Computed values

We ran r2SCAN on Ru$_5$Zr$_2$ScSi$_2$ [P4/mbm, no. 127] and found that its reflectivity at 450 nm is 51 %, its reflectivity at 550 nm is 53 %, its reflectivity at 633 nm is 55 % and its reflectivity at 650 nm is 54 %. When Ga$_2$RhNiCa [I$\bar{4}$m2, no. 119] is calculated with r2SCAN, the free-carrier plasma frequency is 4.65 eV, the root-mean-square Fermi velocity is 6.06 ×10⁵ m/s, the ρ·λ is 14.4 ×10⁻¹⁶ Ω m², the smallest principal plasma frequency is 4.28 eV, the highest plasma frequency ω$_p$ in any direction is 5.33 eV and the electrical resistivity times electron mean free path (ρ·λ) for transport along the best axis is 11.8 ×10⁻¹⁶ Ω m². When ordered Cs₀.₅K₀.₅EuSb [P4mm] is calculated with r2SCAN+rVV10, the average Cs Bader charge is 0.67 e, the average K Bader charge is 0.77 e, the average Eu Bader charge is 1.21 e and the average Sb Bader charge is -1.93 e. We ran r2SCAN on Sn$_2$Hf$_2$Sc$_2$C [I4/mmm, no. 139] and found that its small-sphere absorption in water over the 400–700 nm range is 14 μm²/μm³ and its small-sphere absorption in water over the 700–1350 nm range is 4.7 μm²/μm³.